Computed values

compound	space group	functional	result
HfZr2Ni4P4	#6	DFT-r2SCAN	hafnium 5d occupation number per atom 3.2; DOS-weighted average of E − EF over occupied Hf 5d states -3.52 eV; zirconium 4d occupation number per atom 3.2; DOS-weighted average of E − EF over occupied Zr 4d states -3.31 eV; nickel 3d occupation number per atom 8.9; DOS-weighted average of E − EF over occupied Ni 3d states -2.52 eV
ordered LaNi2Sb1.5As0.5	#115	DFT-r2SCAN	lanthanum 5d occupation number per atom 2.3; DOS-weighted average of E − EF over occupied La 5d states -2.86 eV; lanthanum 4f occupation number per atom 0.2; DOS-weighted average of E − EF over occupied La 4f states -1.80 eV; nickel 3d occupation number per atom 8.9; DOS-weighted average of E − EF over occupied Ni 3d states -1.92 eV
CoSbAsO6	#163	r²SCAN+U	cobalt 3d occupation number per atom 7.1; DOS-weighted average of E − E_VBM over occupied Co 3d states -2.22 eV; antimony 5s occupation number per atom 0.7; DOS-weighted average of E − E_VBM over occupied Sb 5s states -8.38 eV; antimony 5p occupation number per atom 1.1; DOS-weighted average of E − E_VBM over occupied Sb 5p states -5.00 eV
La3RhGe	#62	DFT-r2SCAN	germanium 4s occupation number per atom 1.4; DOS-weighted average of E − EF over occupied Ge 4s states -7.72 eV; germanium 4p occupation number per atom 3.0; DOS-weighted average of E − EF over occupied Ge 4p states -1.49 eV
ZnSc4N2S	#187	DFT-r2SCAN	sulfur 3p occupation number per atom 4.8; DOS-weighted average of E − EF over occupied S 3p states -4.79 eV
beta-Li2TiO3	C2/c	DFT-r2SCAN	titanium 3d occupation number per atom 2.0; DOS-weighted average of E − E_VBM over occupied Ti 3d states -3.01 eV; oxygen 2p occupation number per atom 5.1; DOS-weighted average of E − E_VBM over occupied O 2p states -2.01 eV
V12GaAs3	Pmmm	DFT-r2SCAN	arsenic 4s occupation number per atom 1.5; DOS-weighted average of E − EF over occupied As 4s states -12.48 eV; arsenic 4p occupation number per atom 3.8; DOS-weighted average of E − EF over occupied As 4p states -4.83 eV
Rh5GaSn2	#55	DFT-r2SCAN	rhodium 4d occupation number per atom 8.4; DOS-weighted average of E − EF over occupied Rh 4d states -2.53 eV; gallium 4s occupation number per atom 1.1; DOS-weighted average of E − EF over occupied Ga 4s states -7.31 eV; gallium 4p occupation number per atom 2.1; DOS-weighted average of E − EF over occupied Ga 4p states -3.82 eV
Y4TiO4Se4	#12	DFT-r2SCAN	yttrium 4d occupation number per atom 1.4; DOS-weighted average of E − E_VBM over occupied Y 4d states -3.43 eV; titanium 3d occupation number per atom 2.2; DOS-weighted average of E − E_VBM over occupied Ti 3d states -3.30 eV; oxygen 2p occupation number per atom 4.9; DOS-weighted average of E − E_VBM over occupied O 2p states -3.85 eV
NaBi2SbO6	#146	DFT-r2SCAN	antimony 5p occupation number per atom 1.0; DOS-weighted average of E − E_VBM over occupied Sb 5p states -4.55 eV; oxygen 2p occupation number per atom 5.0; DOS-weighted average of E − E_VBM over occupied O 2p states -2.42 eV
AcCo2O6	#12	r²SCAN+U	cobalt 3d occupation number per atom 6.8; DOS-weighted average of E − E_VBM over occupied Co 3d states -3.81 eV; actinium 6d occupation number per atom 0.9; DOS-weighted average of E − E_VBM over occupied Ac 6d states -3.03 eV; actinium 5f occupation number per atom 0.4; DOS-weighted average of E − E_VBM over occupied Ac 5f states -2.40 eV
HfFeIrAl	#216	DFT-r2SCAN	hafnium 5d occupation number per atom 3.1; DOS-weighted average of E − E_VBM over occupied Hf 5d states -3.19 eV; iron 3d occupation number per atom 7.0; DOS-weighted average of E − E_VBM over occupied Fe 3d states -1.37 eV; iridium 5d occupation number per atom 8.0; DOS-weighted average of E − E_VBM over occupied Ir 5d states -3.59 eV
PtAg6Au5	#71	DFT-r2SCAN	platinum 5d occupation number per atom 9.3; DOS-weighted average of E − EF over occupied Pt 5d states -2.33 eV; silver 4d occupation number per atom 9.9; DOS-weighted average of E − EF over occupied Ag 4d states -4.56 eV; gold 5d occupation number per atom 9.8; DOS-weighted average of E − EF over occupied Au 5d states -4.32 eV
NiPuF6	#148	r²SCAN+U	fluorine 2p occupation number per atom 5.5; DOS-weighted average of E − E_VBM over occupied F 2p states -3.12 eV
Ba2Mg2GeSi	P4mm	DFT-r2SCAN	barium 5p occupation number per atom 6.0; DOS-weighted average of E − EF over occupied Ba 5p states -14.12 eV; germanium 4s occupation number per atom 1.7; DOS-weighted average of E − EF over occupied Ge 4s states -7.98 eV; germanium 4p occupation number per atom 4.4; DOS-weighted average of E − EF over occupied Ge 4p states -1.72 eV
Zr2Pd2Ga3	#12	DFT-r2SCAN	zirconium 4d occupation number per atom 2.9; DOS-weighted average of E − EF over occupied Zr 4d states -2.15 eV; palladium 4d occupation number per atom 9.2; DOS-weighted average of E − EF over occupied Pd 4d states -3.67 eV; gallium 4s occupation number per atom 1.0; DOS-weighted average of E − EF over occupied Ga 4s states -7.28 eV
ZrNiIn	#189	DFT-r2SCAN	zirconium 4d occupation number per atom 3.1; DOS-weighted average of E − EF over occupied Zr 4d states -2.21 eV; nickel 3d occupation number per atom 8.8; DOS-weighted average of E − EF over occupied Ni 3d states -2.12 eV; indium 5s occupation number per atom 1.1; DOS-weighted average of E − EF over occupied In 5s states -6.43 eV
BiNiSe	#156	r²SCAN+rVV10	selenium 4p occupation number per atom 4.5; DOS-weighted average of E − EF over occupied Se 4p states -3.84 eV
CaLaRhCu	Amm2	DFT-r2SCAN	copper 3d occupation number per atom 9.7; DOS-weighted average of E − EF over occupied Cu 3d states -3.12 eV
Rb4HgBi2	#166	r²SCAN+rVV10	bismuth 6p occupation number per atom 4.5; DOS-weighted average of E − E_VBM over occupied Bi 6p states -0.67 eV
YRuIrSi2	I-4m2	DFT-r2SCAN	silicon 3p occupation number per atom 2.8; DOS-weighted average of E − EF over occupied Si 3p states -4.10 eV
Sc6Ni2Ge	#71	DFT-r2SCAN	scandium 3d occupation number per atom 1.9; DOS-weighted average of E − EF over occupied Sc 3d states -1.58 eV; nickel 3d occupation number per atom 8.8; DOS-weighted average of E − EF over occupied Ni 3d states -2.43 eV; germanium 4s occupation number per atom 1.5; DOS-weighted average of E − EF over occupied Ge 4s states -8.93 eV
CrSnSe3	P21/m	r²SCAN+rVV10	chromium 3d occupation number per atom 4.7; DOS-weighted average of E − EF over occupied Cr 3d states -2.45 eV; tin 5s occupation number per atom 1.6; DOS-weighted average of E − EF over occupied Sn 5s states -6.79 eV; tin 5p occupation number per atom 1.9; selenium 4p occupation number per atom 4.5
CuCrSbO6	#102	r²SCAN+U	copper 3d occupation number per atom 8.9; DOS-weighted average of E − E_VBM over occupied Cu 3d states -5.25 eV; chromium 3d occupation number per atom 3.9; DOS-weighted average of E − E_VBM over occupied Cr 3d states -3.30 eV; antimony 5s occupation number per atom 0.7; DOS-weighted average of E − E_VBM over occupied Sb 5s states -8.61 eV
ordered Ba0.5Ca0.5Pd4B	#191	DFT-r2SCAN	barium 5p occupation number per atom 6.0; DOS-weighted average of E − EF over occupied Ba 5p states -12.89 eV; palladium 4d occupation number per atom 9.3; DOS-weighted average of E − EF over occupied Pd 4d states -2.88 eV; boron 2p occupation number per atom 2.4; DOS-weighted average of E − EF over occupied B 2p states -4.50 eV
RhPt9Ga2	#123	DFT-r2SCAN	rhodium 4d occupation number per atom 8.2; DOS-weighted average of E − EF over occupied Rh 4d states -2.67 eV; platinum 5d occupation number per atom 8.9; DOS-weighted average of E − EF over occupied Pt 5d states -3.56 eV; gallium 4s occupation number per atom 1.2; DOS-weighted average of E − EF over occupied Ga 4s states -7.40 eV
YRu4B4	I41/acd	DFT-r2SCAN	yttrium 4d occupation number per atom 1.9; DOS-weighted average of E − EF over occupied Y 4d states -2.89 eV; ruthenium 4d occupation number per atom 7.2; DOS-weighted average of E − EF over occupied Ru 4d states -2.82 eV; boron 2p occupation number per atom 2.4; DOS-weighted average of E − EF over occupied B 2p states -4.22 eV
LiInMo3O8	P3m1	r²SCAN+U	oxygen 2p occupation number per atom 4.9; DOS-weighted average of E − E_VBM over occupied O 2p states -3.66 eV
Ti6VBi2	#189	DFT-r2SCAN	bismuth 6p occupation number per atom 3.8; DOS-weighted average of E − EF over occupied Bi 6p states -3.68 eV
Na4In3GaS8	R-3m	DFT-r2SCAN	indium 5s occupation number per atom 0.9; DOS-weighted average of E − E_VBM over occupied In 5s states -5.57 eV; indium 5p occupation number per atom 1.6; gallium 4s occupation number per atom 1.0; DOS-weighted average of E − E_VBM over occupied Ga 4s states -6.19 eV; gallium 4p occupation number per atom 1.7
Y2Pd3ZnGe4	#115	DFT-r2SCAN	yttrium 4d occupation number per atom 2.0; DOS-weighted average of E − EF over occupied Y 4d states -2.51 eV; palladium 4d occupation number per atom 9.3; DOS-weighted average of E − EF over occupied Pd 4d states -3.78 eV; zinc 3d occupation number per atom 9.9; DOS-weighted average of E − EF over occupied Zn 3d states -7.62 eV
K2Tl3InCl6	C2/m	r²SCAN+rVV10	potassium 3p occupation number per atom 6.0; DOS-weighted average of E − E_VBM over occupied K 3p states -12.83 eV; thallium 6s occupation number per atom 1.9; DOS-weighted average of E − E_VBM over occupied Tl 6s states -4.03 eV; thallium 6p occupation number per atom 0.8; indium 5s occupation number per atom 1.9